Simulation summary

| Crystal | Space group | Case | Functional | Remark | Result |
|---|---|---|---|---|---|
| growth of solid Ti₅Si₃ from vapor-phase reactants (5 TiF₄ + 13 SiH₃N(CH₃)₂ → Ti₅Si₃ + 13 CH₃NCH₂↑ + 10 SiF₂↑ + 26 H₂↑) | - | - | RPBE//rev-vdW-DF2 | this method missed its lab check, putting depositions too far uphill | reaction energy (electronic) 28.98 eV; Gibbs free energy of reaction at 200 °C and 1 bar partial pressure of each gas 6.31 eV; Gibbs free energy of reaction at 300 °C and 1 bar partial pressure of each gas 2.32 eV; Gibbs free energy of reaction at 400 °C and 1 bar partial pressure of each gas -1.73 eV |
| gaseous Ga(allyl)2 | - | name: bis(allyl)gallium | binary-encounter-Bethe (BEB) theory on G0W0 levels//ωB97X-D3(BJ) | not checked against measurements | σ_ion (total, electron impact, 8 eV) 0.184 Å²; σ_ion (total, electron impact, 10 eV) 0.874 Å²; σ_ion (total, electron impact, 12 eV) 1.93 Å²; σ_ion (total, electron impact, 15 eV) 4.18 Å²; σ_ion (total, electron impact, 20 eV) 8.59 Å²; σ_ion (total, electron impact, 30 eV) 14.7 Å² |
| titanium carbide | Fm-3m | vacancy-mediated In diffusion, on C's site, paired with a vacancy of C | optB86b-vdW on r2SCAN geometries | not checked against measurements; activation energies built on it missed their lab check | 3D migration barrier 3.10 eV; maximum saddle-point energy of the dopant-moving jumps, with the lowest dopant–vacancy pair as zero 1.86 eV |
| amorphous 1:4:1 indium-gallium-zinc oxide | - | O atom (bonded to 2 Ga and 1 Zn; 2.85 Å from the defect) at an O vacancy holding one H (charge -1; as H on metal; the missing O was bonded to 1 In and 2 Ga; nearest metals In at 1.7 Å, Ga at 1.9 Å, Ga at 1.9 Å, Ga at 3.2 Å and Ga at 3.6 Å) | r2SCAN | not checked against measurements; a learned potential made the glass; metals trap two of the electrons, and in HSE06 such forms are almost never as stable as charge +1; without the cell's charged background, about 0.2 eV higher per unit of positive charge; with the core hole its sign may differ | initial-state contribution to the O 1s binding energy shift from the average over O atoms in the defect-free film -0.58 eV; O 1s binding energy shift in the initial-state approximation, relative to the same atom without the defect 0.02 eV |
| amorphous oxide of Ga and Zn in the atomic ratio 1:1 | - | Zn atom (bonded to 5 O; 2.65 Å from the defect) at interstitial H (charge +1; as a hydroxyl; nearest metals Zn at 2.3 Å, Ga at 2.6 Å, Ga at 2.6 Å, Zn at 2.6 Å and Zn at 2.7 Å) | HSE06 on r2SCAN geometries | such values missed their lab check; a learned potential made the glass | ⁶⁷Zn quadrupolar coupling constant C_Q 13.2 MHz |
| zinc-blende InP | F-43m | interstitial H, charge 0, spin 1/2, about C3v symmetry, nucleus: In with 4 P at 2.54 to 2.57 Å and 1 H at 2.77 Å, 4.22 Å from the atom with the most spin, mean of 3 alike | PBEsol on HSE06 geometries | this charge is never the stable one | net spin within the atom's Voronoi cell 0.015 electrons |
| the reaction Si2Cl6* → 2 SiCl3* on Si-terminated tetragonal MoSi2(112) precovered with 9.7 O per nm² | - | 1.24 nm² cell | harmonic transition-state theory on optB88-vdW//rev-vdW-DF2 | the same calculation in rev-vdW-DF2 missed its lab check on clean surfaces' barriers; the surface itself rearranges; counts from the reactant's rearranged layer; the top may be too high, as its layer is in a higher form than the reactant's; the search may have missed a lower arrangement of the layer; may include a further rebuilding of the surface; a lower path may have been missed; only an estimate, as no saddle converged; may be too fast, as any rise to the separated fragments isn't counted | log₁₀ of the reaction probability per gas-surface collision at 300 °C, without blocking by the layer -13.9 |
| alpha-aluminum oxide | - | Ca_Al–Ga_Al pair, charge 0, spin 1/2, about C1 symmetry, nucleus: O with 4 Al at 1.86 to 1.99 Å, 2.56 Å from the atom with the most spin | HSE06 | - | oxygen-17 hyperfine interaction tensor eigenvalue closest to zero 1.43 MHz; ¹⁷O A-tensor eigenvalue of intermediate magnitude 1.47 MHz; ¹⁷O HFC principal value Aii (greatest in magnitude) -19.0 MHz; core correction A1c to the ¹⁷O Fermi-contact hyperfine coupling 5.45 MHz |
| amorphous oxide of In and Ga in the atomic ratio 1:5 | - | In atom (bonded to 6 O; 2.83 Å from the defect) at interstitial H (charge -1; as H on metal; nearest metals Ga at 1.5 Å, Ga at 2.6 Å, Ga at 2.7 Å, In at 2.8 Å and Ga at 3.1 Å) | LAK on r2SCAN geometries | such values missed their lab check, which had only other elements; a learned potential made the glass; usually not the lowest form at this charge; includes a lasting rearrangement of the glass | ¹¹⁵In NQCC (C_Q) -146 MHz |
| reaction 1/2 [Cu(Me-amd)]2(g) + 1/2 H2(g) → Cu(s) + HMe-amd(g) | - | HMe-amd: N,N'-dimethylacetamidine, Me-amd: N,N'-dimethylacetamidinate | ωB97M-V with measured sublimation enthalpies | this method missed its lab check | enthalpy of reaction at 298 K -0.65 eV |
| zincblende gallium arsenide | F-43m | point defect Taᵢ, net spin 2 μB at charge +1 and 1 μB at charge 0 | HSE06 | from an extrapolated curve; such barriers missed their lab check, and real ones can be far lower | classical h⁺ capture barrier (CCD curve crossing, q_initial = 0) 2.20 eV |
| SiF₃–OSi(OH)₃ + H₃O⁺(aq) (Si–O acid hydrolysis, SiO₂ cluster model) | - | no further explicit waters, etchant at 1 mol/L, associative path | r2SCAN-D4/SMD//B3LYP-D4 | this method missed its lab check; with so few waters the barrier may be far off | Δ‡G at 25 °C (greatest increase from the reactants or any preceding local minimum) 108.7 kJ mol⁻¹; log10 of the Eyring rate constant per bond (s⁻¹) at 25 °C and 1 M etchant -6.2 |